PBEsol + transition-state theory with r2SCAN vibrations run on Si_ad on Lu/Si-terminated LuSi(001) (CrB prototype), ideal bulk-truncated surface (remark: the same calculation in r2SCAN missed its lab check on pure metals' adatoms; this ideal face wouldn't be stable in equilibrium) finished: log10 of the defect's own diffusion coefficient in cm²/s at 300 °C (across [100]) = -18.6
r2SCAN + transition-state theory with r2SCAN vibrations run on Zr_ad on Si/Zr-terminated ZrSi(111) (CrB prototype), lowest-energy termination, no surface reconstruction (remark: this method missed its lab check on pure metals' adatoms; uses lower magnetic states in which it wasn't relaxed; the path runs obliquely to this direction) finished: log10 of the defect's own diffusion coefficient in cm²/s at 300 °C (across [1-10]) = -7.8, log10 of the surface mass-transport diffusivity δD in cm³/s at 100 °C (across [1-10], stoichiometric crystal) = -56.3, log10 of the surface mass-transport diffusivity δD in cm³/s at 300 °C (across [1-10], stoichiometric crystal) = -39.7, log10 of the surface mass-transport diffusivity δD in cm³/s at 400 °C (across [1-10], stoichiometric crystal) = -35.1
PBEsol + transition-state theory with r2SCAN vibrations run on the Si vacancy on Si-terminated MnP-type RhSi(001), ideal cut, lowest-energy termination (remark: the same calculation in r2SCAN missed its lab check on pure metals' adatoms; this ideal face wouldn't be stable in equilibrium) finished: log10 of the defect's own diffusion coefficient in cm²/s at 300 °C (along [010]) = -12.3
PBEsol + transition-state theory with r2SCAN vibrations run on AlZr (space group #63), Zr–vacancy pair on the Al sublattice (remark: the same calculation in r2SCAN missed its lab check on diffusion in compounds) finished: log10 of the defect's own diffusion coefficient in cm²/s at 300 °C (along c) = -11.1
r2SCAN + transition-state theory with r2SCAN vibrations run on the Al adatom on Al/Sc-terminated C15 Al2Sc(110), ideal cut, lowest-energy termination (remark: this method missed its lab check on pure metals' adatoms; uses lower magnetic states in which it wasn't relaxed; this ideal face wouldn't be stable in equilibrium) finished: log10 of the defect's own diffusion coefficient in cm²/s at 300 °C (along [-110]) = -17.1
RPBE + transition-state theory with r2SCAN vibrations run on Cu vacancy on Al-terminated C2/m CuAl(11-1), lowest-energy p(1×1) displacement pattern found for the top atoms, Miller indices for β = 125° (remark: the same calculation in r2SCAN missed its lab check on pure metals' adatoms; a lower path may exist; another, rearranged cut of this plane is lower; this form of the face wouldn't be stable in equilibrium) finished: log10 of the defect's own diffusion coefficient in cm²/s at 300 °C (along [1-10]) = -12.4
RPBE + transition-state theory with r2SCAN vibrations run on surface Si vacancy on Si-terminated NiSi(011) (MnP structure), lowest-energy termination, no surface reconstruction (remark: the same calculation in r2SCAN missed its lab check on pure metals' adatoms; a lower path may exist) finished: log10 of the defect's own diffusion coefficient in cm²/s at 300 °C (across [100]) = -12.0, log10 of the surface mass-transport diffusivity δD in cm³/s at 100 °C (across [100], stoichiometric crystal) = -33.7, log10 of the surface mass-transport diffusivity δD in cm³/s at 300 °C (across [100], stoichiometric crystal) = -25.4, log10 of the surface mass-transport diffusivity δD in cm³/s at 400 °C (across [100], stoichiometric crystal) = -23.0
r2SCAN + transition-state theory with r2SCAN vibrations run on the Ti vacancy on Si-terminated C49 TiSi2(021), ideal cut (remark: this method missed its lab check on pure metals' adatoms; its lowest form is Si vacancy plus Ti vacancy plus Si adatom; a lower path may exist; another, rearranged cut of this plane is lower; this ideal face wouldn't be stable in equilibrium; an unusually large prefactor, for which the harmonic approximation is untested) finished: log10 of the defect's own diffusion coefficient in cm²/s at 300 °C (along [100]) = -22.5, log10 of the surface mass-transport diffusivity δD in cm³/s at 100 °C (along [100], stoichiometric crystal) = -51.1, log10 of the surface mass-transport diffusivity δD in cm³/s at 300 °C (along [100], stoichiometric crystal) = -35.9, log10 of the surface mass-transport diffusivity δD in cm³/s at 400 °C (along [100], stoichiometric crystal) = -31.7